{"compound": "4H-SiC", "space_group": "P63mc", "system": "Sc on C's site, 4H polytype, hexagonal (h) C site, charge +3, 2 unpaired electrons, Sc relaxed off the site, like an interstitial beside a vacancy, no free-carrier scattering, 1e20 defects/cm³", "method": "PBEsol (partly with r²SCAN force constants) + T-matrix and Boltzmann transport", "remark": "the same calculation in r2SCAN missed its lab check on dopants that give free carriers; the defect's scattering is probably a little low; leaves out scattering by the defect's spin or reorientation; from a small supercell, whose images affect the defect strongly", "mean phonon-defect scattering rate from the force-constant change alone (2 THz) [ns⁻¹]": 1.0, "mean phonon-defect scattering rate from the force-constant change alone (3 THz) [ns⁻¹]": 8.5, "mean phonon-defect scattering rate from the force-constant change alone (4 THz) [ns⁻¹]": 98, "mean phonon-defect scattering rate from the force-constant change alone (6 THz) [ns⁻¹]": 170, "mean phonon-defect scattering rate from the force-constant change alone (8 THz) [ns⁻¹]": 170, "mean phonon-defect scattering rate from the force-constant change alone (12 THz) [ns⁻¹]": 210}
{"compound": "α-cristobalite SiO2(101) with 4.9 single silanols per nm²", "system": "Hf atom (in C7H17HfN2O2; bonded to 2 N and 2 O, and to 2 O of the surface) of the adsorbed product of the step O-Hf(NEtMe)3* + HCOOH → O-Hf(NEtMe)2(O2CH)* + HNEtMe (earlier: Hf(NEtMe)4 binds at O-H and loses NEtMe as HNEtMe), coverage 0.61 per nm²", "method": "HSE06 ΔSCF on r²SCAN+rVV10 geometries", "remark": "not checked against measurements; the product may have lower forms; less sure for a transition metal in a compound", "core-level Hf 4f7/2 binding-energy shift (relative to Hf bonded to 4 N in gaseous Hf(NEtMe)4) [eV]": 1.75}
{"compound": "diffusion of Ti along the fcc Al Σ5 (210)[001] symmetric tilt GB", "method": "r2SCAN meta-GGA", "remark": "this method missed its lab check; may depend on the cell's width", "migration barrier of the pair of substitutional Ti and a vacancy on Al sites (along [001]) [eV]": 1.21, "migration barrier of the pair of substitutional Ti and a vacancy on Al sites (along [1-20]) [eV]": 1.39, "migration barrier of the Ti interstitial or interstitialcy (along [001]) [eV]": 1.25, "migration barrier of the Ti interstitial or interstitialcy (along [1-20]) [eV]": 1.63}
{"compound": "W2N (ditungsten nitride)", "space_group": "I41/amd, tetragonal", "system": "freestanding 1.13-nm-thick (101)-oriented thin film, 18 atomic planes, top and bottom surfaces W-terminated, each truncated 0.94 Å outside the adjacent N/W plane, at 300 K with current in the [1-1-1] direction", "method": "r2SCAN meta-GGA", "remark": "not checked against measurements; magnetic here, unlike the bulk, perhaps spuriously; functionals differ widely on its moments", "ballistic conductance per width [G₀/nm]": 5.72, "ballistic conductance per cross-sectional area [×10¹⁵ S/m²]": 0.392, "ratio to the bulk's ballistic conductance per area": 0.479, "ratio to the bulk's conductivity (at the same constant relaxation time)": 0.276, "share of the ballistic conductance in the majority spin channel [%]": 47}
{"compound": "aqueous conversion of [Nb(O2)3(H2O)2]⁻ (roughly dodecahedral, singlet, ligand bound by 6 O) to [Nb(O2)3(H2O)]⁻ (capped octahedral, singlet, ligand bound by 6 O)", "system": "balanced by liquid water; ligand, in any protonation state: peroxide", "method": "ωB97M-V/SMD//B3LYP-D4 with no outer waters", "remark": "not checked against measurements", "standard Gibbs energy change at 25 °C [kJ/mol]": -6.5}
{"compound": "orthorhombic (Pca2_1) Hf0.5Zr0.5O2(001) ferroelectric capacitor with Hf-terminated HfN(111) electrodes at zero bias", "system": "8 cation planes thick, ordered alloy, rock-salt HfN strained to fit the film, abrupt single-domain model, polarization counted from cubic fluorite, polarized from bottom to top, with one O moved from the film's outermost layer into the electrode at the bottom interface, one per 79 Å², neutral cell, planes counted from the interface that the polarization points away from", "method": "r²SCAN+rVV10", "remark": "not checked against measurements; the electrode is strained by up to 5.3%; the film became distorted at an interface", "out-of-plane polar cation-anion offset in cation plane 2 [Å]": 0.23, "out-of-plane polar cation-anion offset in cation plane 3 [Å]": 0.26, "out-of-plane polar cation-anion offset in cation plane 4 [Å]": 0.26, "out-of-plane polar cation-anion offset in cation plane 5 [Å]": 0.26, "out-of-plane polar cation-anion offset in cation plane 6 [Å]": 0.26, "out-of-plane polar cation-anion offset in cation plane 7 [Å]": 0.17}
{"compound": "a-InZnO (In:Zn = 2:1)", "system": "O atom (bonded to 4 In; 3.15 Å from the defect) at interstitial H (charge +1; as a hydroxyl; nearest metals In at 2.7 Å, In at 2.8 Å, Zn at 2.8 Å, In at 2.9 Å and In at 3.1 Å)", "method": "r2SCAN meta-GGA", "remark": "such values missed their lab check; a learned potential made the glass", "quadrupole coupling C_Q of ¹⁷O [MHz]": 2.78, "field-gradient asymmetry η": 0.36}
{"compound": "vacancy on an O site near the interface of SiO2 with polar-face 4H-SiC (structure model 3)", "system": "4.4 Å into amorphous SiO2 from interface 2 (C face, (000-1), of 4H-SiC), site bonded to 2 Si", "method": "HSE06 hybrid DFT", "remark": "one site in one model; a metastable level; this method missed its lab check", "vertical level above valence band of 4H-SiC (charge +2 to +1) [eV]": 3.04, "relaxation energy after the vertical transition (charge +2 to +1) [eV]": 2.47, "mass-weighted displacement ΔQ between the charge states (+2/+1) [amu^½ Å]": 3.5}
{"compound": "Si substituting for Hf near the interface of orthorhombic-phase Hf0.5Zr0.5O2(100) on amorphous SiO2", "system": "site 6.3 Å deep in the orthorhombic Hf0.5Zr0.5O2 layer from interface 1, bound to 7 O atoms", "method": "r2SCAN meta-GGA", "remark": "one site in one model; the same calculation in HSE06 missed its lab check", "transition level above valence band of orthorhombic Hf0.5Zr0.5O2 (0/-2) [eV]": 4.25}
{"compound": "freestanding (001)-oriented ZrO2 thin film 6 cation layers thick, cut from the ferroelectric orthorhombic Pca2_1 phase", "system": "P along c, 1×2 supercell, 2 × (OH⁻ on the P+ face, H⁺ on the P− face), 1 Ta_Zr and 1 N_O per 53 Å² cell, dopants in the surface cation layer of the P+ face", "method": "r²SCAN+rVV10", "remark": "not checked against measurements; includes a lasting rearrangement of the host", "mean effective coordination number of Ta": 4.9, "mean bond length of Ta [Å]": 1.963, "mean Bader charge of Ta [e]": 2.85, "mean number of cations bound to NH2": 2, "mean bond length of NH2 [Å]": 2.27, "mean Bader charge of NH2 [e]": -0.56}
{"compound": "HfSiO4", "space_group": "I41/amd", "system": "B on Si's site next to Y on Hf's site, charge -1, spin 1/2, about Cs symmetry, nucleus: Y with 8 O at 2.22 to 2.44 Å, part of the defect, 2.44 Å from the atom with the most spin", "method": "PBEsol on HSE06 geometries", "remark": "the isotropic part lacks core polarization", "isotropic ⁸⁹Y hyperfine coupling a [MHz]": -8.98, "axial ⁸⁹Y hyperfine coupling b (A∥ = a + 2b) [MHz]": -3.13}
{"compound": "monoclinic zirconia", "space_group": "P21/c, monoclinic", "system": "C_i defect, μ_tot(q = -1) = 1 μB, μ_tot(q = -2) = 0 μB, q = -2 in a metastable atomic configuration", "method": "HSE06 hybrid DFT", "remark": "one charge is never the lowest (negative U); such energies were too low in their lab check", "vertical emission energy if radiative (electron capture at charge -1) [eV]": 0.44, "vertical photoionization energy (electron release from charge -2) [eV]": 2.78}
{"compound": "5-layer stack of BN in Ab Bc Ab Bc Cb stacking", "system": "stacking listed bottom to top, anions in uppercase", "method": "rev-vdW-DF2", "remark": "not checked against measurements; this method probably binds layers somewhat too strongly", "interlayer binding energy (per interface) [meV/Å²]": 21.27}
{"compound": "Ru(C2H5)Cp(CO)2 adsorbed on Ru(10-11)", "method": "rev-vdW-DF2", "remark": "some starts fell apart, so it may be short-lived", "zero-point energy change on adsorption [eV]": -0.13, "net Bader charge on the adsorbate [e]": -1.30, "work function change on adsorption (one adsorbate per 1.59 nm²) [eV]": -0.49}
{"compound": "cubic yttrium oxide", "system": "Fe_Y defect, Y site, CN = 6 (O), d_avg = 2.28 Å, M = 3 μB (q = +2), 4 μB (q = +1)", "method": "HSE06 + one-dimensional multiphonon theory", "remark": "the host also self-traps holes; such values missed their lab check badly, and real capture can be far faster", "direct multiphonon capture cross-section at 300 K (hole capture at charge +1) [cm²]": 5.6e-20, "direct multiphonon capture cross-section at 150 K (hole capture at charge +1) [cm²]": 2.7e-21, "direct multiphonon capture cross-section at 450 K (hole capture at charge +1) [cm²]": 2.4e-19, "direct multiphonon capture coefficient at 300 K (hole capture at charge +1) [cm³/s]": 3.8e-13, "activation energy of the capture cross-section near 300 K (hole capture at charge +1) [eV]": 0.10}
{"compound": "IrAl", "space_group": "Pm-3m", "system": "Os migration by the vacancy mechanism, on Ir's site, paired with a vacancy of Ir", "method": "r2SCAN meta-GGA", "Bader charge of Os (in the lowest state) [e]": -2.40, "magnetic moment of Os (in the lowest state) [μB]": 0, "relaxation volume (in the lowest state) [Å³]": -6.3, "shortest Os-Al distance (in the lowest state) [Å]": 2.57, "shortest Os-Ir distance (in the lowest state) [Å]": 3.00}
{"compound": "antipolar o-ZrO2 (Pbca) with 6.25% Ba cation substitution compensated by 3.12% vacancies on the O sublattice", "system": "ε_xx = ε_yy = 0% referred to the polar phase's (001) plane, this phase's own lowest-energy orientation, one SQS realization, Zr30Ba2O62", "method": "HSE06 on r²SCAN+rVV10 geometries", "remark": "not checked against measurements", "energy relative to the polar Pca21 film [meV per formula unit]": -17.4}
{"compound": "reaction Al(C2H5)* + H* → Al* + C2H6* on Al/Cu-terminated η2-CuAl(001) (axes b < c < a)", "method": "optB88-vdW//rev-vdW-DF2", "remark": "this method puts whole depositions too far uphill", "reaction energy (each species adsorbed separately) [eV]": -0.08}
{"compound": "hexagonal gallium nitride", "system": "Ca_Ga–Ca_Ga pair, charge -1, spin 1/2, about Cs symmetry, nucleus: Ca with 5 N at 2.20 to 2.93 Å, part of the defect, 2.29 Å from the atom with the most spin", "method": "HSE06 hybrid DFT", "remark": "the isotropic part lacks core polarization", "isotropic ⁴³Ca hyperfine coupling a [MHz]": -0.44, "axial ⁴³Ca hyperfine coupling b (A∥ = a + 2b) [MHz]": -2.00}
{"compound": "a-InGaO (In:Ga = 1:2)", "system": "Ga atom (bonded to 5 O; 3.48 Å from the defect) at an O vacancy holding one H (charge -1; as H on metal; the missing O was bonded to 1 In and 3 Ga; nearest metals Ga at 1.7 Å, Ga at 1.9 Å, Ga at 2.2 Å, In at 2.5 Å and Ga at 3.4 Å)", "method": "r2SCAN meta-GGA", "remark": "such values missed their lab check; a learned potential made the glass; it may ionize in a larger cell; metals trap two of the electrons, and in HSE06 such forms are almost never as stable as charge +1", "quadrupole coupling C_Q of ⁷¹Ga [MHz]": 19.6, "field-gradient asymmetry η": 0.58}
{"compound": "beta-silicon nitride", "space_group": "P63/m, hexagonal", "system": "Pd_Si defect, charge 0, spin 1, about C1 symmetry, nucleus: N with 2 Si at 1.68 to 1.69 Å and 1 Pd at 2.05 Å, 2.05 Å from the atom with the most spin", "method": "HSE06 hybrid DFT", "remark": "the ground state is unsure", "isotropic ¹⁴N hyperfine coupling a [MHz]": 21.7, "axial ¹⁴N hyperfine coupling b (A∥ = a + 2b) [MHz]": 6.80, "quadrupole coupling eQVzz/h of ¹⁴N [MHz]": -2.56, "field-gradient asymmetry η": 0.84, "net spin on the atom (in its Voronoi cell) [electrons]": 0.309, "net s spin on the atom (in its PAW sphere) [electrons]": 0.018}
{"compound": "amorphous phase of In-Ga-Zn-O with 1:1:2 cation stoichiometry", "system": "Zn atom (bonded to 4 O; 2.02 Å from the defect) at an O vacancy (charge +2; the missing O was bonded to 1 In and 2 Zn; nearest metals Zn at 2.0 Å, Zn at 2.4 Å, In at 2.7 Å, Ga at 3.1 Å and Ga at 3.5 Å)", "method": "LAK on r²SCAN geometries", "remark": "such values missed their lab check; a learned potential made the glass", "quadrupole coupling C_Q of ⁶⁷Zn [MHz]": 22.4}
{"compound": "elementary step BH3* → BH2* + H* on I-covered Mo(321) with 6.3 preadsorbed I atoms per nm²", "system": "1.11 nm² surface supercell", "method": "r²SCAN+rVV10//rev-vdW-DF2", "remark": "the same calculation in rev-vdW-DF2 missed its lab check on clean surfaces' barriers; any barrier to entering the layer is left out", "energy of the transition state relative to the gas-phase reactant [eV]": -2.27}
{"compound": "amorphous In-Zn oxide (In:Zn = 1:3)", "system": "O atom (bonded to 1 In and 3 Zn; 3.69 Å from the defect) at an O vacancy holding one H (charge +1; as H on metal; the missing O was bonded to 4 Zn; nearest metals Zn at 1.9 Å, Zn at 2.0 Å, Zn at 2.0 Å, Zn at 3.0 Å and Zn at 3.5 Å)", "method": "HSE06 on r²SCAN geometries", "remark": "such values missed their lab check; a learned potential made the glass", "quadrupole coupling C_Q of ¹⁷O [MHz]": 3.21}